According to LAK on r2SCAN geometries, an O atom (bonded to 3 Ga; to 2 Ga without the defect; 3.66 Å from the defect) at interstitial H (charge -1; as a hydroxyl; nearest metals Ga at 2.6 Å, Ga at 2.6 Å, Ga at 2.8 Å, Ga at 2.9 Å and Ga at 3.1 Å) in Ga2O3 in the amorphous phase (remark: such values missed their lab check; a learned potential made the glass; metals trap two of the electrons, and in HSE06 such forms are almost never as stable as charge +1; includes a lasting rearrangement of the glass) has an oxygen-17 quadrupolar coupling C_Q of 4.51 MHz.
At the r2SCAN level, an O atom (bonded to 4 In; 3.88 Å from the defect) at an O vacancy (charge +2; the missing O was bonded to 3 In; nearest metals In at 2.4 Å, In at 2.6 Å, In at 2.8 Å, In at 3.8 Å and In at 3.9 Å) in In2O3 in the amorphous phase (remark: such values missed their lab check; a learned potential made the glass) shows an oxygen-17 quadrupolar coupling C_Q of 2.27 MHz and a ηQ of 0.12.
According to HSE06 on r2SCAN geometries, an O atom (bonded to 1 In and 3 Zn; to 3 Zn without the defect; 3.48 Å from the defect) at interstitial H (charge -1; as a hydroxyl; nearest metals Zn at 2.5 Å, Zn at 2.6 Å, Zn at 2.7 Å, Ga at 2.8 Å and Ga at 2.8 Å) in amorphous oxide with a metal composition of In:Ga:Zn = 1:3:6 (remark: such values missed their lab check; a learned potential made the glass; metals trap two of the electrons, and in HSE06 such forms are almost never as stable as charge +1) has an oxygen-17 quadrupolar coupling C_Q of 3.36 MHz.
At the LAK on r2SCAN geometries level, an O atom (bonded to 1 In and 3 Zn; 3.60 Å from the defect) at an O vacancy (charge 0; the missing O was bonded to 1 In, 1 Ga and 2 Zn; nearest metals In at 1.9 Å, Zn at 2.0 Å, Zn at 2.2 Å, Ga at 2.3 Å and Zn at 3.6 Å) in low-density a-InGaZnO4 model with ρ = 5.53 g·cm⁻³ (remark: such values missed their lab check; a learned potential made the glass) shows an oxygen-17 quadrupolar coupling C_Q of 3.09 MHz.
According to HSE06 on r2SCAN geometries, an O atom (bonded to 2 In, 1 Ga and 1 Zn at 1.87 to 2.36 Å) in amorphous oxide with a metal composition of In:Ga:Zn = 1:3:2 (defect-free, quenched sample 5) (remark: such values missed their lab check; a learned potential made the glass) has an oxygen-17 quadrupolar coupling C_Q of -2.98 MHz.
According to r2SCAN, an O atom (bonded to 3 In and 1 Zn; 3.75 Å from the defect) at interstitial H (charge -1; as a hydroxyl; nearest metals In at 2.7 Å, In at 2.8 Å, In at 2.8 Å, In at 2.8 Å and In at 2.9 Å) in amorphous In-Zn oxide (In:Zn = 5:1) (remark: such values missed their lab check; a learned potential made the glass; metals trap two of the electrons, and in HSE06 such forms are almost never as stable as charge +1; includes a lasting rearrangement of the glass; the sign means little, as η is near 1) has an oxygen-17 quadrupolar coupling C_Q of 3.34 MHz and a ηQ of 0.97.
According to HSE06 on r2SCAN geometries, an O atom (bonded to 1 In and 2 Ga; 3.52 Å from the defect) at an O vacancy holding two H (charge +2; as one H on metal and a hydroxyl; the missing O was bonded to 1 In and 2 Ga; nearest metals Ga at 2.0 Å, In at 2.0 Å, Ga at 2.5 Å, Zn at 3.5 Å and Ga at 3.5 Å) in amorphous oxide with a metal composition of In:Ga:Zn = 2:3:1 (remark: such values missed their lab check; a learned potential made the glass) has an oxygen-17 quadrupolar coupling C_Q of 3.73 MHz.
According to LAK on r2SCAN geometries, an O atom (bonded to 2 In and 2 Zn at 1.97 to 2.24 Å) in amorphous oxide with a metal composition of In:Ga:Zn = 5:1:6 (defect-free, quenched sample 3) (remark: such values missed their lab check; a learned potential made the glass; the sign means little, as η is near 1) has an oxygen-17 quadrupolar coupling C_Q of 1.97 MHz.